PBEsol run on orthorhombic TiMo₃ [Immm, No. 71] finished: volume = 15.3 Å3/atom
PET-MAD-S 1.6 (machine-learned potential) run on ZnHg3S4 [Amm2] finished: volume = 24.3 Å3/atom